Simulation summary

[DFT-HSE06] P-4m2 Si3Ge(112) [diamond structure (110)] on F-43m CuCl(110) (remark: this method missed its lab check): valence-band edge of Si3Ge above that of CuCl = 0.49 eV
[DFT-r2SCAN] Zn6AuPt in R-3m, rhombohedral, Mössbauer hyperfine parameters of 197Au: quadrupolar splitting for Au = 0.09 mm/s, electric field gradient (EFG) Vzz at gold nuclei = 0.82 ×10²¹ V/m², asymmetry parameter η of the Au EFG tensor = 0.00